Q: What does r2SCAN give for trigonal CaFr2I6Zn [P-3m1, no. 164]?
A: The formation enthalpy is -1.59 eV/atom.

Q: What does HSE06 give for tetragonal InLu2Zr [P4/mmm, no. 123]?
A: The lowest zone-centre optic mode frequency (negative when imaginary) is 82.04 1/cm.

Task: estimate the PBEsol result for hexagonal CaCsF6Sc [P-6, no. 174] (remark: without LO-TO splitting).
Answer: highest phonon wavenumber at q = 0 (without LO–TO splitting) 437 1/cm

Q: What does B3PW91 give for Lu2Se3 [R-3c]?
A: The calculated min. direct gap is 3.640 eV.

Q: What does HSE06 give for orthorhombic AsBiHf4Sb2Ti4 [Amm2, no. 38]?
A: The formation enthalpy is -0.59 eV/atom.

Q: What does PBEsol give for tetragonal PdPtZn8 [P4/m, no. 83]?
A: The lowest zone-centre optic mode frequency (negative when imaginary) is 88.84 1/cm.

Task: estimate the GW (G0W0 from HSE06) result for tetragonal GaNbO4 [I-4, no. 82] (uniaxially strained by +1% along [110]).
Answer: calculated min. direct gap 7.557 eV

Task: estimate the HSE06 result for RbIrS2 [R-3m] (on the lattice of CsIrS2).
Answer: calculated min. direct gap 2.438 eV

Task: estimate the HSE06 result for rhombohedral Ge2IrSr [R-3m, no. 166] (+0.75% (0001) biaxial strain).
Answer: lowest zone-centre optic mode frequency (negative when imaginary) -36.22 1/cm

Q: What does PBEsol give for chalcopyrite GaLiSe2?
A: The single-crystal elastic constant C33 is 53.08 GPa, the single-crystal elastic constant C44 is 26.35 GPa, the Γ-point frequency of the computational cell's topmost phonon branch is 341.4 1/cm, the polycrystalline Poisson's ratio ν (Hill average) is 0.307, the longitudinal wave speed cL in a polycrystal is 3.808 km/s and the vt (polycrystal) is 2.008 km/s.

Q: What does HSE03+SOC give for tetragonal Cd3Hg2S5 [I-4m2, no. 119]?
A: The calculated E_gap is 1.17 eV.

Task: estimate the r2SCAN result for AlB2-type B2Zr (uniaxially strained by -2.4% along [1-100]) (remark: without LO-TO splitting).
Answer: highest phonon wavenumber at q = 0 (without LO–TO splitting) 845 1/cm

Task: estimate the PBEsol result for tetragonal BaLiSb2Tl [I-4m2, no. 119].
Answer: compression modulus 35 GPa

Task: estimate the vdW-DF-C09 result for TiNiCuAl [F-43m].
Answer: volume 12.8 A^3/atom

Q: What does r2SCAN give for B3GaP4 [P3m1] (remark: without LO-TO splitting)?
A: The highest phonon wavenumber at q = 0 (without LO–TO splitting) is 766 1/cm.

Q: What does r2SCAN give for Rb2MgCdF6 [Fm-3m] (remark: doubtful)?
A: The directionally averaged hole effective mass (harmonic mean) is 7.180 mₑ.

Q: What does revTPSS give for tetragonal PdRhY2 [P4/mmm, no. 123]?
A: The volume is 20.3 A^3/atom.

Task: estimate the PBEsol+DMFT result for monoclinic Ge2MoSi2Zr [C2/m, no. 12].
Answer: largest paramagnetic-state d-shell local moment at long times 0.012 μB, maximum short-time (τ = 0) d-shell moment 1.726 μB and mass enhancement m*/m 1.028

Q: What does PBEsol give for TiAl3-type InPd3 (uniaxially strained by +1.5% along [110])?
A: The electronic DOS in a window of about ±0.2 eV centered on the Fermi energy is 0.413 states/eV per atom, the Fermi-surface average of vF is 6.308 10⁵ m/s, the strain energy is 1.159 meV per atom and the uniaxial stress σ (positive in tension) is 1.571 GPa.

Task: estimate the r2SCAN result for CsNaOsO4 [I-4].
Answer: static dielectric constant 4.4

Task: estimate the r2SCAN result for omega-phase Nb (uniaxial [1-100] strain of +3%, laterally clamped).
Answer: avg. NN distance rNN 2.666 angstrom, shortest Nb–neighbor distance in the first coordination shell 2.666 angstrom and longest center-to-vertex distance in the Nb coordination polyhedron 3.197 angstrom

Q: What does PBEsol give for orthorhombic CoTiZn [Cmcm, no. 63]?
A: The formation enthalpy is -0.34 eV/atom.

Task: estimate the HSE06 result for orthorhombic AgPS [Pnma, no. 62].
Answer: a 12.02 angstrom, b 3.546 angstrom, cell parameter along the c axis 5.917 angstrom, calculated density 4.501 g/cc, avg. NN distance rNN 2.192 angstrom and shortest Ag–neighbor distance in the first coordination shell 2.444 angstrom

Q: What does r2SCAN give for tetragonal AsIn2N [P4/mmm, no. 123] (under 2 GPa)?
A: The ΔV/V is -1.935 %.

Q: What does PET-OMAD-S (machine-learned potential) give for monoclinic GaIn4LuN6 [C2/m, no. 12]?
A: The volume is 12.1 A^3/atom.

Q: What does PET-OMAD-S (machine-learned potential) give for rhombohedral N3Rb [R-3m, no. 166]?
A: The single-crystal elastic constant C44 is 2.07 GPa, the polycrystalline Poisson's ratio ν (Hill average) is 0.374, the longitudinal wave speed cL in a polycrystal is 3.067 km/s, the vt (polycrystal) is 1.376 km/s and the elastic Debye temperature θD is 162.2 K.

Task: estimate the r2SCAN result for PdTl2F6 [Fm-3m] (-1.5% uniaxial strain along [110]).
Answer: static dielectric constant 12.3

Task: estimate the PBE0-1/3 result for rhombohedral Pb3SeSnTe3 [R3m, no. 160].
Answer: calculated E_gap 1.45 eV

Task: estimate the AM05 result for tetragonal CsCuNa2O2 [I4/mmm, no. 139].
Answer: me* 0.52 mₑ

Task: estimate the PBEsol result for IrAuIn2 [Pmmm].
Answer: c-axis Drude plasma frequency 7.310 eV, orientationally averaged ρλ figure of merit 11.32 10⁻¹⁶ Ω m², product of resistivity and electron mean free path in the ab plane 13.42 10⁻¹⁶ Ω m², (ρλ)_c 8.624 10⁻¹⁶ Ω m², polycrystalline Poisson's ratio ν (Hill average) 0.442 and longitudinal wave speed cL in a polycrystal 3.379 km/s

Task: estimate the PBEsol result for rhombohedral Hf2N [R-3m, no. 166].
Answer: elastic Debye temperature θD 239.7 K

Task: estimate the r2SCAN result for delafossite AlCuO2 [R-3m, no. 166] (uniaxial [0001] strain of +2%, laterally clamped).
Answer: avg. NN distance rNN 1.905 angstrom, shortest Cu–neighbor distance in the first coordination shell 1.903 angstrom and longest center-to-vertex distance in the Cu coordination polyhedron 1.903 angstrom